First-principles data

Pt-Au compound PtAu (space group No. 221); EAM (force field); volume: 16 A^3/atom
W2GaC (space group P63/mmc); MS-PBEl; volume: 13 A^3/atom